Ag7Pd2 in P-31m, No. 162, substitutional indium impurity at the silver site (next to 10 Ag and 2 Pd), 1/21 substitution by r²SCAN+D3(BJ)-ATM+SOC (remark: doubtful) -> density of states within about 0.4 eV of the Fermi energy 0.370 states/eV per atom
Ti3Ta4SiC4 in P3m1, Mo substituting for Ta (site 1 of 4), 1 in 16 by HSE06 -> density of states within about 0.4 eV of the Fermi energy 0.362 states/eV per atom
Cu4IrTa in F-43m, No. 216, neutral tantalum-on-iridium antisite defect, supercell of 24 atoms by optB88-vdW -> density of states within about 0.4 eV of the Fermi energy 0.631 states/eV per atom
Sc3YSb3Te in Amm2, No. 38 by PBEsol -> density of states within about 0.4 eV of the Fermi energy 0.338 states/eV per atom, alloy formation enthalpy from the Cmmm parent compounds Sc4Sb3Te and Y4Sb3Te 11.00 meV per atom
Y5SiTe5 in C2/m, No. 12 by rev-vdW-DF2 -> density of states within about 0.4 eV of the Fermi energy 0.244 states/eV per atom
Al4AgPt3Sr2 in P-4m2, No. 115, substitutional lanthanum impurity at the strontium site, 1/8 substitution by r²SCAN+SOC -> density of states within about 0.4 eV of the Fermi energy 0.524 states/eV per atom
MnTi4Se8 in R-3m, No. 166 by PBEsol -> density of states within about 0.4 eV of the Fermi energy 0.545 states/eV per atom, spin polarization near EF 1.73 %, maximum local spin moment 4.022 μ_B
SnAuZr4C2 in P-6m2, No. 187, neutral hydrogen in an interstitial position, supercell of 32 atoms by r²SCAN+SOC -> density of states within about 0.4 eV of the Fermi energy 0.471 states/eV per atom
NiPtFe2N in P4/mmm, No. 123 by r2SCAN -> density of states within about 0.4 eV of the Fermi energy 0.584 states/eV per atom, spin polarization near EF -65.80 %, maximum local spin moment 2.891 μ_B
CoLaAs2 in P4/nmm, No. 129, neutral vacant cobalt site, supercell of 32 atoms by r2SCAN (remark: doubtful) -> density of states within about 0.4 eV of the Fermi energy 0.546 states/eV per atom, spin polarization near EF 0.80 %, total spin magnetic moment of the cell 4.608 μ_B, maximum local spin moment 1.165 μ_B
PtHfSc in Pnma, No. 62, neutral oxygen in an interstitial position, supercell of 24 atoms by HSEsol -> density of states within about 0.4 eV of the Fermi energy 0.431 states/eV per atom
Ga4Zr8CN3 in P-3m1, No. 164, neutral vacant nitrogen site (site 1 of 2), supercell of 48 atoms by HSE06 -> density of states within about 0.4 eV of the Fermi energy 0.326 states/eV per atom
Al2ZnNi2 in P4/mbm, No. 127, neutral aluminum-on-nickel antisite defect, supercell of 30 atoms by SG4 -> density of states within about 0.4 eV of the Fermi energy 0.260 states/eV per atom
PtPd9Ag2 in P4/mmm, neutral Ag vacancy, 24-atom cell by r2SCAN -> density of states within about 0.4 eV of the Fermi energy 1.325 states/eV per atom
MoTa3As3P in Cm, No. 8, neutral vacant tantalum site (site 1 of 3), supercell of 24 atoms by r²SCAN+SOC -> density of states within about 0.4 eV of the Fermi energy 0.330 states/eV per atom
BiCu3S4 in I-42m, No. 121, substitutional cobalt impurity at the copper site (site 1 of 2), x_Co = 16.7% by SCAN+rVV10 -> density of states within about 0.4 eV of the Fermi energy 0.535 states/eV per atom
Cu2Sb-type manganese aluminum germanide in P4/nmm, No. 129, substitutional chromium impurity at the manganese site, 1/8 substitution by MS-PBEl -> density of states within about 0.4 eV of the Fermi energy 0.262 states/eV per atom, spin polarization near EF 12.77 %, total spin magnetic moment of the cell 16.34 μ_B, maximum local spin moment 2.211 μ_B
Sn4MnMg in Fmmm, No. 69 by HSE06 -> density of states within about 0.4 eV of the Fermi energy 0.418 states/eV per atom, maximum local spin moment 4.108 μ_B
Ga8Ru3Y3 in C2/m, No. 12, neutral vacant yttrium site (12-fold site), supercell of 28 atoms by HSE06 -> density of states within about 0.4 eV of the Fermi energy 0.428 states/eV per atom
GeSiC3 in Cm, No. 8, neutral vacant carbon site (next to 3 C), supercell of 50 atoms by LDA -> density of states within about 0.4 eV of the Fermi energy 0.159 states/eV per atom
Rh5PdMo3Zr9 in P312, No. 149, widely separated impurity pair by HSE06 -> density of states within about 0.4 eV of the Fermi energy 0.439 states/eV per atom
Zr6CoAs2 in P31m, neutral B interstitial, 27-atom cell by PBEsol -> density of states within about 0.4 eV of the Fermi energy 0.723 states/eV per atom
Au4Pt4Ti in Cm, No. 8 by r²SCAN+SOC -> density of states within about 0.4 eV of the Fermi energy 0.395 states/eV per atom
Sn3Ge7 in Imm2, neutral Ge vacancy (site 3 of 7), 30-atom cell by HSE06 -> density of states within about 0.4 eV of the Fermi energy 0.180 states/eV per atom
CoFe5Mn2 in R3m, No. 160, substitutional nickel impurity at the iron site (site 5 of 5), x_Ni = 20% by optB88-vdW -> density of states within about 0.4 eV of the Fermi energy 1.633 states/eV per atom
PtSTe in C2/m by HSE06 -> density of states within about 0.4 eV of the Fermi energy 0.169 states/eV per atom
MoTiW2S8 in Pmm2, No. 25 by r2SCAN -> density of states within about 0.4 eV of the Fermi energy 0.255 states/eV per atom
AlTi2Sr3O9 in P-3m1, No. 164 by PBEsol -> density of states within about 0.4 eV of the Fermi energy 0.377 states/eV per atom
GaZr2C in R-3m, No. 166 by HSE06 -> density of states within about 0.4 eV of the Fermi energy 0.263 states/eV per atom
Ga6Co5Fe in C2/m, No. 12, substitutional silicon impurity at the gallium site (next to 6 Co and 2 Fe), 1/12 substitution by HISS -> density of states within about 0.4 eV of the Fermi energy 0.154 states/eV per atom
MoNb2Ta5C8 in C2/m, No. 12, substitutional vanadium impurity at the niobium site, 1/4 substitution by PBEsol -> density of states within about 0.4 eV of the Fermi energy 0.346 states/eV per atom
Al9Y2Sr in R-3m, No. 166, neutral yttrium self-interstitial, supercell of 48 atoms by r²SCAN+SOC -> density of states within about 0.4 eV of the Fermi energy 0.440 states/eV per atom